Computed values

Cd3SSeTe (Cc), (010) surface, 7.5 Å film
functional: PBEsol
calculated band gap: 1.37 eV

MgRh<sub>2</sub> (P6<sub>3</sub>/mmc)
functional: HSE12
calculated band gap: 0.00 eV